Na2LiGaAs2(110) slab in Cmce, 9.2 Å slab / LDA / CBM depth below vacuum 3.48 eV
SnGeS4 in I41/a, sheet, 2 layers / LDA / CBM depth below vacuum 4.83 eV
wurtzite HgS(10-10) slab, 7.2 Å slab / GGA-PBEsol / CBM depth below vacuum 4.89 eV
HgMgSeTe(11-20) slab in R3m, 6.7 Å slab / r2SCAN+D4 / CBM depth below vacuum 3.90 eV